| compound | case | theory | remark | thermochemical threshold at 0 K [eV] |
|---|---|---|---|---|
| dissociative electron ionisation of an isolated IrO2H2 molecule giving neutral Ir(O)H2, O⁺ and 2 outgoing electrons | - | B2GP-PLYP-D3(BJ)//ωB97X-D3(BJ) | not checked against measurements | 18.64 |
| reaction COCl2(g) + e⁻ → CCl2⁺(g) + O(g) + 2e⁻ | - | B2GP-PLYP-D3(BJ)//ωB97X-D3(BJ) | not checked against measurements | 16.21 |
| the gas-phase ion-pair formation e⁻ + FeCl2(CO) → FeCl2⁻ + CO⁺ + e⁻ | - | PBE0-D3(BJ)//ωB97X-D3(BJ) | not checked against measurements | 12.64 |
| gas-phase dissociative ionization e⁻ + SnMe3(vinyl) → SnMe3⁺ + C2H3 + 2 e⁻ | - | CCSD(T)//ωB97X-D3(BJ) | not checked against measurements | 9.73 |
| gas-phase dissociative ionization e⁻ + YCl2(OiPr) → YCl2 + OiPr⁺ (rearranged) + 2 e⁻ | - | PBE0-D3(BJ)//ωB97X-D3(BJ) | not checked against measurements | 10.59 |
| gas-phase dissociative ionization e⁻ + In(NMe2)2 → In(NMe2)⁺ + NMe2 + 2 e⁻ | - | r²SCAN-D4//ωB97X-D3(BJ) | not checked against measurements | 7.43 |
| dissociative electron attachment to gas-phase CoCl2Br yielding Br⁻ and CoCl2 | - | PBE0-D3(BJ)//ωB97X-D3(BJ) | not checked against measurements | -1.84 |
| electron-attachment-induced fragmentation of vapor-phase ZrOI2 into ZrI2⁻ and neutral O | - | r²SCAN-D4//ωB97X-D3(BJ) | not checked against measurements; a ground state's spin is unsure | 6.10 |
| gas-phase dissociative ionization e⁻ + W(NtBu) → W⁺ + NtBu + 2 e⁻ | - | r²SCAN-D4//ωB97X-D3(BJ) | not checked against measurements | 12.80 |
| the gas-phase dissociative ionization e⁻ + Sn(tBu)(NMe2) → Sn(NMe2)⁺ + tBu + 2 e⁻ | - | r²SCAN-D4//ωB97X-D3(BJ) | not checked against measurements | 8.03 |
| the gas-phase dissociative electron attachment e⁻ + Si(OH)(OEt)3 → Si(OEt)3⁻ + OH | - | PBE0-D3(BJ)//ωB97X-D3(BJ) | not checked against measurements | 4.30 |
| the gas-phase dissociative electron attachment e⁻ + EtSH → CH3CHSH + H⁻ | parent molecule: ethanethiol | CCSD(T)//ωB97X-D3(BJ) | not checked against measurements | 3.25 |
| gas-phase ion-pair formation e⁻ + InMe(acac) → InMe⁺ + acac⁻ + e⁻ | acac: acetylacetonato | r²SCAN-D4//ωB97X-D3(BJ) | not checked against measurements | 7.10 |
| gas-phase dissociative electron attachment e⁻ + 2-C4F8 → CF3CFCF + CF3⁻ | parent molecule: (E)-octafluoro-2-butene | B2GP-PLYP-D3(BJ)//ωB97X-D3(BJ) | not checked against measurements | 2.69 |
| gas-phase dissociative electron attachment e⁻ + BMe → B + CH3⁻ | - | ωB97M-V//ωB97X-D3(BJ) | not checked against measurements | 4.00 |
| gas-phase ion-pair dissociation e⁻ + GaCl2Br → GaClBr⁺ + Cl⁻ + e⁻ | - | CCSD(T)//ωB97X-D3(BJ) | not checked against measurements | 8.55 |